- CO₂ (Pbcn): BEEF-vdW E − E(Cmce) 4.96 meV/atom
- CSe₂ (P6₃/mmc): DFT-r2SCAN (remark: doubtful: it includes the strain energy of another functional's geometry) E − E(Cmce) 1067 meV/atom
- FeSi2 (P6/mmm): MACE-MPA-0 (machine-learned potential) E − E(Cmce) 676.9 meV/atom
- CS₂ (P3̄m1): PET-OMAD-S (machine-learned potential) (remark: doubtful: it includes the strain energy of another functional's geometry) E − E(Cmce) 886.3 meV/atom